Computed values

At the HSE06 on r²SCAN geometries level, an O atom (bonded to 1 In and 2 Ga; 2.73 Å from the defect) at an O vacancy (charge +2; the missing O was bonded to 2 In, 1 Ga and 1 Zn; nearest metals Zn at 2.0 Å, Ga at 2.5 Å, In at 2.6 Å, In at 2.7 Å and Ga at 2.8 Å) in amorphous indium gallium zinc oxide with an atomic ratio of In:Ga:Zn = 2:1:2 (remark: such values missed their lab check; a learned potential made the glass) shows an electric quadrupole coupling constant C_Q of the O-17 nucleus of 5.38 MHz.
According to LAK on r²SCAN geometries, an O atom (bonded to 3 In and 1 Ga; 4.00 Å from the defect) at interstitial H (charge -1; as H on metal; nearest metals Ga at 1.7 Å, In at 2.3 Å, Ga at 2.9 Å, Ga at 3.2 Å and In at 3.3 Å) in amorphous In-Ga oxide (In:Ga = 3:1) (remark: such values missed their lab check; a learned potential made the glass; usually not the lowest form at this charge) has an electric quadrupole coupling constant C_Q of the O-17 nucleus of -2.45 MHz.